DFT results

Q: What does transition-state theory on HSE06-D3(BJ)//r2SCAN+rVV10 give for H2 adsorbed on amorphous Al2O3 with 7.2 OH per nm², carrying the product of O-H* + Ru(EtCp)(NC4H4) → O-Ru(EtCp)* + pyrrole (1.11 nm² cell, gas at 10 Pa) (remark: not checked against measurements; one patch of a glass that a learned potential made; the precursor's own reaction is doubtful; the reference surface relaxed to a lower form; the slab has a lower form)?
A: The common logarithm of the fraction of sites occupied by the intact molecule at equilibrium at 250 °C, disregarding reactions is -8.5.

Q: What does RPBE//r2SCAN+rVV10 give for a full inhibitor layer of p-toluidine (bound by toluidine → C7H8N* + ½ H2) on bare TiN(100) slab (1.78 nm² cell, 5.6 molecules per nm²) (remark: r2SCAN+rVV10 missed its lab check on layers' densities and losses)?
A: The mean ΔE_rxn per molecule is 0.88 eV.